Computed values

r²SCAN+rVV10 gives CrSi2-type TaGe₂ (0001) on orthorhombic YSi (010) a work of separation of 2.33 J/m², a shortest distance across of 2.74 Å and a contact potential of 2.00 eV.
r²SCAN+rVV10 gives CaCu5-type ThIr₅ (0001) on rhombohedral Bi (0001) a work of separation of 2.57 J/m², a shortest distance across of 2.68 Å and a contact potential of 1.40 eV.
r²SCAN+rVV10 predicts that rhombohedral SrZrN₂ (10-14) on tetragonal SnO₂ (100) has a work of separation of 1.62 J/m², a shortest distance across of 2.14 Å and an interface dipole of -3.40 eV.
r²SCAN+rVV10 predicts that Pm-3m FeNi3(100) on I-42m Zr3GeO8(001) has a shortest distance across of 1.88 Å and an interface dipole of -0.495 eV.
r²SCAN+rVV10 predicts that body-centered cubic Na (110) on cubic SrF₂ (111) (remark: this method failed a lab check: work of separation) has a work of separation of 0.268 J/m².
r²SCAN+rVV10 gives chalcopyrite CuAlTe₂ (110) on orthorhombic Ca₂Si (011) a work of separation of 1.24 J/m², a shortest distance across of 2.27 Å and an interface dipole of 2.35 eV.
r²SCAN+rVV10 predicts that hexagonal Nb₅N₆ (0001) on α-Ga (100) has a work of separation of 2.01 J/m², a shortest distance across of 2.63 Å and a contact potential of -0.913 eV.
DFT-r2SCAN gives Gd2Mo3O12 in P-421m a strain at the best match to Ge(001) that keeps its symmetry of 7.9 %, a strain at the best simple match to Ge(001) that keeps its symmetry of 7.9 % and a strain at the best simple match to Ge(001) of 7.9 %.
r²SCAN+rVV10 with HSE06 band edges predicts that Fm-3m CaF2(110) on Cmce BaSiN2(010) has a valence offset (film less substrate) of -5.78 eV and a conduction offset (film less substrate) of -0.428 eV.
r²SCAN with HSE06 band edges predicts that Ti₃SiC₂/AlGaAs₂ (001) (remark: this method failed a lab check: a barrier's change between two contacts on one III–V crystal; this method failed a lab check: a barrier's change between two nitrides or other such compounds on Si or Ge) has an electron barrier of 0.717 eV and a hole barrier of 1.02 eV.
r²SCAN+rVV10 with HSE06 band edges gives monolayer Sb₂Te₃ stacked on monolayer MoTe₂ an electron barrier from the lower sheet into the upper of -0.718 eV.
r²SCAN+rVV10 predicts that cubic ZnGa₂O₄ (110) on orthorhombic SrN₆ (011) has a work of separation of 1.09 J/m², a shortest distance across of 2.06 Å and an interface dipole of 1.07 eV.
r²SCAN+rVV10 predicts that rhombohedral Ni₃Se₂ (10-11) on tetragonal TeO₂ (101) has a shortest distance across of 2.02 Å and an interface dipole of 0.262 eV.
DFT-r2SCAN gives NaCl-type CeSb a density of 6.37 g/cm³, an energy above competing phases of -232 meV/atom, a cohesive energy of 4.67 eV/atom and a states at Fermi level of 0.31 per eV per atom.
r²SCAN+rVV10 predicts that t-ZrO₂ (001) on rhombohedral CdCN₂ (01-12), coincidence cell 2 has a work of separation of 0.970 J/m², a shortest distance across of 2.19 Å and an interface dipole of 1.09 eV.
DFT-r2SCAN predicts that Y in the Cu matrix (T = 450 K) has a free energy of segregation to grain boundaries of -1.48 eV, a segregation energy at the deepest site of -1.65 eV and a volume added per dissolved atom of 16.6 Å³.